| Crystal | Symmetry | Theory | Cell volume per atom [Å³ per atom] |
|---|---|---|---|
| Cu5AgAl6Si11P20Se4 | P1 | HSE | 19.3 |